ordered Si₀.₅Ge₀.₅ (P3̄m1), biaxial ε_∥ = +1%, (0001) plane by DFT (PBEsol) → Debye temperature from elastic constants 433.0 K
CaLi (Pm3̄m) by r2SCAN meta-GGA → Debye temperature from elastic constants 276.3 K
FeSi-type RuSi by PET-OMAD-S (machine-learned potential) → Debye temperature from elastic constants 468.7 K
RuCoSi₂ (P4/mmm), lattice parameters set to RuCoAl₂ values by DFT (PBE) → Debye temperature from elastic constants 376.3 K
B1 YSe by r2SCAN meta-GGA → Debye temperature from elastic constants 284.6 K
γ-TiAl by PET-OMAD-S (machine-learned potential) → Debye temperature from elastic constants 522.5 K
HfAl₃B₈ (P6/mmm) by PET-OMAD-S (machine-learned potential) → Debye temperature from elastic constants 742.5 K
α-Ti (P6₃/mmc), under 15 GPa pressure by DFT (PBEsol) → Debye temperature from elastic constants 395.6 K; vs experiment: Ti (α, A3, P63/mmc) at ambient pressure: Debye temperature 415 K
TiNbRu₂ (P4/mmm) by DFT (PBEsol) → Debye temperature from elastic constants 419.9 K
Ag (Fm-3m) by DFT (PBEsol) → Debye temperature from elastic constants 237.6 K; vs experiment: Debye temperature 220 K (approximate, rounded value)
WMoCSi (P3m1) by DFT (PBEsol) → Debye temperature from elastic constants 569.7 K
TaMo₂ (I4/mmm) by DFT (PBE) → Debye temperature from elastic constants 387.3 K
w-BN (P63mc) by rev-vdW-DF2 → Debye temperature from elastic constants 1895 K; vs experiment: Debye temperature 1460 K (w-BN (wurtzite))
Al₃Ag (P4/mmm), lattice parameters set to Ru₃Ag values by r2SCAN meta-GGA → Debye temperature from elastic constants 482.8 K
hexagonal close-packed Na by r2SCAN meta-GGA → Debye temperature from elastic constants 169.2 K; vs experiment: Debye temperature 159 K (hcp, calorimetric)
LiBaAs (P6₃/mmc) by DFT (PBEsol) → Debye temperature from elastic constants 277.5 K
SiTiN₂ (R3̄m) by DFT (PBEsol) → Debye temperature from elastic constants 1123 K
HfNbN (P3m1) by DFT (PBEsol) → Debye temperature from elastic constants 445.0 K
tetragonal ZrH₂ by DFT-LDA → Debye temperature from elastic constants 401.8 K
AlB2N3 (I-4m2) by DFT (PBEsol) → Debye temperature from elastic constants 1361 K
B2 ScCd (Pm3̄m) by DFT (PBEsol) → Debye temperature from elastic constants 290.6 K
ordered InP₀.₅As₀.₅ (R3̄m) by DFT (PBEsol) → Debye temperature from elastic constants 267.4 K
L10 PdCd by r2SCAN meta-GGA → Debye temperature from elastic constants 257.6 K
NaInSe₂ (C2/m) by DFT (PBEsol) → Debye temperature from elastic constants 253.9 K